With HSE06 hybrid DFT, we obtain for SrSc2TiO6 [Imm2] (using the BaSc2TiO6 cell parameters) a calculated minimum vertical band gap of 4.706 eV. With DFT (PBEsol), we obtain for dicalcium ruthenate (Ca2RuO4) [Cmce] a unit-cell parameter a of 12.45 Å, a lattice parameter b of 5.235 Å, a cell length c of 5.238 Å, a mass per unit volume of 4.771 g/cm^3, an average nearest-neighbor distance ⟨d_NN⟩ of 2.053 Å and a d_min(O–first shell) of 1.915 Å.